{"compound": "gaseous SiHClBrI", "system": "name: bromochloroiodosilane", "method": "PBE0-D3(BJ)//ωB97X-D3(BJ)", "remark": "not checked against measurements", "adiabatic EA [eV]": 1.20, "VDE (anion) [eV]": 2.71}
{"compound": "crystalline germanium (Fd-3m) with 3.4×10²⁰ cm⁻³ of thallium impurities occupying 0.781% of the lattice sites", "system": "periodic charge-neutral doping, pristine r2SCAN lattice constants, SOC not included, using the L-valley conduction band edge", "method": "LAK on r2SCAN geometries", "remark": "not checked against measurements", "E_VBM − EF [eV]": 0.198, "E_CBM − EF [eV]": 0.855}
{"compound": "AlMe3 adsorbed on AlN(0001), with three F for every four top Al atoms", "system": "molecular adsorption, coverage 1.00 nm⁻²", "method": "r2SCAN+rVV10", "remark": "the slab has an unscreened polarization field; a bond of the surface opens", "surface preparation energy (distortion to the adsorption geometry) [eV]": 1.87, "molecular deformation energy on adsorption [eV]": 2.98, "ΔE_int of the deformed adsorbate and slab [eV]": -8.34, "non-local dispersion part of the adsorption energy [eV]": -0.41}
{"compound": "rutile GeO2", "system": "missing germanium atom, charge -2, spin 1, about Ci symmetry, nucleus: Ge with 6 O at 1.74 to 1.96 Å, 1.9 Å from the atom with the most spin, mean of 2 alike", "method": "r2SCAN on HSE06 geometries", "remark": "the isotropic part lacks core polarization", "a_iso(⁷³Ge) [MHz]": 5.79, "b(⁷³Ge) (hyperfine tensor with A∥ = a + 2b) [MHz]": 0.15}
{"compound": "3-layer stack of H-MoTe2 in AbA BcB CaC stacking", "system": "stacking order: bottom → top, anions: uppercase, applied field: D/ε0 out of plane, positive direction: up, geometry: fixed, step: top vacuum − bottom vacuum, bare field drop: excluded", "method": "rev-vdW-DF2", "remark": "not checked against measurements", "electrostatic potential step at D/ε0 = -2 V/nm [mV]": -3955.7, "electrostatic potential step at D/ε0 = -1 V/nm [mV]": -2036.0, "electrostatic potential step at D/ε0 = -0.4 V/nm [mV]": -884.8, "electrostatic potential step at D/ε0 = 0 V/nm [mV]": -117.1, "electrostatic potential step at D/ε0 = 0.4 V/nm [mV]": 650.6, "electrostatic potential step at D/ε0 = 1 V/nm [mV]": 1801.7}
{"compound": "polar Pca2₁ Hf0.5Zr0.5O2 containing Y on 6.25% of cation sites together with compensating O-site vacancies on 1.56% of O sites", "system": "(111) thin film under +1% epitaxial strain, equal biaxial, one Hf15Zr15Y2O63 SQS supercell, single-domain, Cartesian 1 along the longest lattice vector of the polar cell, 3 along +P with fluorite as the zero of polarization", "method": "r2SCAN", "remark": "not checked against measurements", "piezoelectric stress constant e33 [C/m²]": -1.15, "piezoelectric stress constant e31 [C/m²]": -1.92, "piezoelectric stress constant e32 [C/m²]": -1.62, "piezoelectric stress constant e15 [C/m²]": -0.31, "piezoelectric stress constant e24 [C/m²]": 0.65}
{"compound": "pre-reaction complex of the gas-phase reaction HfI4 + SiH(NH2)3 → HfHI3 + SiI(NH2)3", "system": "singlet; second reactant: a molecular model of a hydride on nitride; surface modeled: silicon nitride", "method": "PW6B95-D3(BJ)//ωB97X-D3(BJ)", "remark": "not checked against measurements", "enthalpy change from the free reactants at 298 K [kJ/mol]": -98.5}
{"compound": "bare TiN(100)", "system": "reaction Ru(EtCp)2 → C14H17Ru* + H* (by C-H scission, on the surface's metal atoms; Ru(EtCp)2 = bis(ethylcyclopentadienyl)ruthenium) at a full inhibitor layer of hexafluoroacetylacetone (enol) (bound by Hhfac → C5HO2F6* + ½ H2; 2.8 per nm²), 1.78 nm² cell, gas at 10 Pa", "method": "transition-state theory on rev-vdW-DF2//r2SCAN+rVV10", "remark": "not checked against measurements; from a constrained structure, not a true saddle; its electronic state is in doubt; with estimated vibrations", "Arrhenius activation energy referenced to the adsorbed state at 250 °C [eV]": 3.43, "lg(k/s⁻¹) for the reaction starting from the adsorbed state, 250 °C": -19.5, "log10 of the reactive uptake coefficient at 250 °C": -33.9}
{"compound": "α-Al2O3", "space_group": "R-3c, #167", "system": "oxygen-site carbon, q = -1, S = 1/2, n_def = 1 × 10²⁰ cm⁻³, no scattering by free electrons or holes", "method": "r2SCAN + T-matrix and Boltzmann transport", "remark": "this method missed its lab check on dopants that give free carriers; leaves out scattering by the defect's spin or reorientation", "average phonon-defect scattering rate at 2 THz due to the mass difference only [ns⁻¹]": 0.0015, "average phonon-defect scattering rate at 3 THz due to the mass difference only [ns⁻¹]": 0.0073, "average phonon-defect scattering rate at 4 THz due to the mass difference only [ns⁻¹]": 0.023, "average phonon-defect scattering rate at 6 THz due to the mass difference only [ns⁻¹]": 0.11, "average phonon-defect scattering rate at 8 THz due to the mass difference only [ns⁻¹]": 0.27, "average phonon-defect scattering rate at 12 THz due to the mass difference only [ns⁻¹]": 5.4}
{"compound": "amorphous silicon nitride with 20 at.% incorporated H (SiN:H, simulated as Si44N62H26)", "system": "one CH4 molecule", "method": "transition-state theory on r2SCAN on r2SCAN+rVV10 geometries", "remark": "not checked against measurements; the glass is a bond-switching model; uncertain by an order of magnitude or more; a real film may be far more permeable", "median log10 gas permeability over 5 cells (mol·m⁻¹·s⁻¹·Pa⁻¹, dilute limit, 25 °C)": -88.2, "median log10 gas permeability over 5 cells (mol·m⁻¹·s⁻¹·Pa⁻¹, dilute limit, 200 °C)": -61.5, "median log10 gas permeability over 5 cells (mol·m⁻¹·s⁻¹·Pa⁻¹, dilute limit, 400 °C)": -47.9}
{"compound": "reaction Ti(N(CH3)2)2Cl2(g) + Al(CH3)3(g) + 3/2 H2(g) → TiAl(s) + 2 CH3NCH2(g) + 3 CH4(g) + 2 HCl(g)", "method": "CCSD(T) with measured sublimation enthalpies and rev-vdW-DF2's formation energy of the solid", "enthalpy of reaction at 298 K [eV]": 3.06}
{"compound": "α-AlF3", "space_group": "R-3c, #167", "system": "tungsten interstitial defect, at the chemical-potential limit giving the lowest formation energy, Δμ(W) = 0 eV (elemental reference)", "method": "r2SCAN with HSE06 band edges", "remark": "a lower state may be missing; an unsure finite-size correction; not checked against measurements", "defect formation energy of the +4 charge state for EF at the valence band edge [eV]": -8.87, "defect formation energy of the +3 charge state for EF at the valence band edge [eV]": -7.05, "defect formation energy of the +2 charge state for EF at the valence band edge [eV]": -3.08, "defect formation energy of the -3 charge state for EF at the valence band edge [eV]": 40.28, "formation energy for EF in the middle of the band gap [eV]": 7.44}
{"compound": "In-Ga-Zn oxide (amorphous, 4:1:1 metal atomic ratio)", "system": "Zn atom (bonded to 4 O; 2.44 Å from the defect) at an O vacancy holding two H (charge +2; as one H on metal and a hydroxyl; the missing O was bonded to 3 In and 1 Zn; nearest metals Zn at 1.9 Å, In at 2.1 Å, In at 2.2 Å, In at 2.4 Å and In at 3.6 Å)", "method": "HSE06 on r2SCAN geometries", "remark": "such values missed their lab check; a learned potential made the glass", "⁶⁷Zn C_Q [MHz]": -18.9}
{"compound": "face-centred cubic Cu(111) / S / face-centred cubic Cu(111) stack with S at 12 × 10¹⁴ cm⁻²", "system": "bottom layer named first, in-plane close-packed rows parallel, upper lead aligned with lower lead", "method": "r2SCAN", "remark": "an idealized interface", "mean Bader charge of the interlayer's S atoms [e]": -0.77, "minimum S–Cu separation [Å]": 2.22}
{"compound": "amorphous HfO2 with 6.7 F/nm²", "system": "reaction HfH3* + F* + SiH4(g) → HfH4* + SiH3F(g) at a top Hf atom (originally bonded to 5 F and 1 O), 1.19 nm² slab cell", "method": "rev-vdW-DF2//r2SCAN+rVV10", "remark": "not checked against measurements; one patch of a glass that a learned potential made; the surface is metastable, as it has a lower form", "ΔE of ligand uptake [eV]": 0.98}
{"compound": "ZrAl3", "space_group": "I4/mmm, #139", "system": "aluminum-site titanium, Al site, Wyckoff position 4d, Al3Zr-type (D0_23)", "method": "r2SCAN", "point-defect relaxation volume from a 200-site supercell calculation [Å3]": 3.7, "minimum interatomic distance between the defect atom and Al [Å]": 2.83, "Bader charge of the Ti defect atom [e]": 0.88}
{"compound": "ScAl3", "space_group": "Pm-3m, #221", "system": "aluminum-site silicon", "method": "LAK + defect scattering theory", "remark": "not checked against measurements", "dilute-limit defect resistivity per at.% [μΩ cm per at.%]": 1.49}
{"compound": "C96H54 model of a-C:H at 36 at% H", "system": "one CO2 molecule, bottleneck of one cell, d(center–nearest atom) = 1.74 Å in the unperturbed host, guest–host d_min = 1.78 Å for C···H", "method": "r2SCAN+rVV10", "remark": "not checked against measurements; the glass is a bond-switching model; for the intact gas, which may also react with the glass", "Ea for permeation (highest transition state on the easiest route through the glass vs. the free gas) [eV]": 2.12, "overall diffusion barrier along the optimal minimum-energy path (MEP) through the glass, referenced to the lowest-energy site [eV]": 2.57, "ZPVE contribution to the permeation energy barrier [eV]": 0.05}
{"compound": "the gas-phase dissociation MoOCl(OEt) → MoO(OEt) + Cl", "method": "CCSD(T)//ωB97X-D3(BJ)", "remark": "not checked against measurements; some of this molecule's thresholds have a large triples correction", "bond dissociation energy at 0 K [eV]": 4.29}
{"compound": "gaseous SiCl2(NEtMe)", "system": "name: dichloro(ethylmethylamido)silicon", "method": "ωB97M-V//ωB97X-D3(BJ)", "change in cation energy upon geometry optimization from the neutral structure [eV]": -1.18, "E(anion, optimized) − E(anion, neutral geometry) [eV]": -1.13}
{"compound": "vapor-phase reaction of Rh(CH2CHCH2)3 with SiH3N(CH3)2 to form Rh(CH2CHCH2)2(N(CH3)2) and SiH3CH2CHCH2", "method": "ωB97X-D3(BJ)", "ΔSr(T = 298 K, P = 1 bar) [J/(mol K)]": 20.3, "ΔZPE of reaction [kJ/mol]": -4.5}
{"compound": "a-InGaO (In:Ga = 2:1)", "system": "O atom (bonded to 3 In and 1 Ga; 2.64 Å from the defect) at an O vacancy holding two H (charge +2; as one H on metal and a hydroxyl; the missing O was bonded to 4 In; nearest metals In at 2.1 Å, In at 2.2 Å, In at 2.3 Å, In at 2.6 Å and In at 3.6 Å)", "method": "HSE06 on r2SCAN geometries", "remark": "such values missed their lab check; a learned potential made the glass", "C_Q (e²qQ/h) of ¹⁷O [MHz]": 1.93}
{"compound": "gas-phase reaction C6H5NH2 + SiH(NH2)3 → H2 + Si(NH2)3(NHC6H5)", "system": "second reactant: a molecular model of a hydride on nitride; surface modeled: silicon nitride", "method": "PBE0-D3(BJ)//ωB97X-D3(BJ)", "remark": "not checked against measurements", "enthalpy barrier at 298 K with respect to the free reactants on the singlet potential energy surface [kJ/mol]": 124.8}
{"compound": "amorphous InGaZnO4", "system": "O atom (bonded to 2 In and 2 Zn; 2.99 Å from the defect) at an O vacancy holding one H (charge -1; as H on metal; the missing O was bonded to 2 Ga and 1 Zn; nearest metals In at 2.0 Å, In at 2.1 Å, In at 2.4 Å, Ga at 2.8 Å and Ga at 3.5 Å)", "method": "HSE06 on r2SCAN geometries", "remark": "such values missed their lab check; a learned potential made the glass; it may ionize in a larger cell; metals trap two of the electrons, and in HSE06 such forms are almost never as stable as charge +1", "C_Q (e²qQ/h) of ¹⁷O [MHz]": -3.81}